First-principles data

1. Ni7LaO12 (space group Im-3, No. 204), at 3 GPa: BEEF-vdW computed E_gap 0.00 eV